According to LAK ΔSCF on r2SCAN geometries, the nearest metal to an H on metal at an O vacancy holding one H (charge +1) in a-InGaO (In:Ga = 2:1) (remark: not checked against measurements; a learned potential made the glass; without the cell's charged background, about 0.2 eV higher per unit of positive charge; some sites aren't minima in HSE06; some sites include a lasting rearrangement of the glass) has an avg. ΔBE(Ga 2p) (14 Ga sites, vs. mean Ga BE of the defect-free film) of 0.13 eV, a ΔE_B(Ga 2p) relative to the Ga average in the defect-free film (minimum of 14 Ga sites) of -0.33 eV, a ΔBE(Ga 2p) relative to the Ga mean in the defect-free film (max of 14 Ga sites) of 0.48 eV, a mean Ga 2p binding-energy shift of the 7 sites coordinated by 3 O and 1 H, referenced to the mean for Ga in the defect-free film of 0.22 eV and a mean Ga 2p binding-energy shift of the 6 sites coordinated by 4 O and 1 H, referenced to the mean for Ga in the defect-free film of 0.10 eV.

At the LAK ΔSCF on r2SCAN geometries level, a Ga atom (with a share of the trapped electrons; neighbours O at 1.87, 1.88 and 1.90 Å; nearest metal Ga at 2.46 Å; 1.63 Å from the defect) at an O vacancy (charge 0; the missing O was bonded to 3 Ga; nearest metals Ga at 1.5 Å, Ga at 1.6 Å, Ga at 2.1 Å, Ga at 3.6 Å and Ga at 3.7 Å) in a-GaZnO (Ga:Zn = 5:1) (remark: not checked against measurements; a learned potential made the glass) shows a ΔBE(Ga 2p) relative to the Ga mean in the defect-free film of -0.37 eV.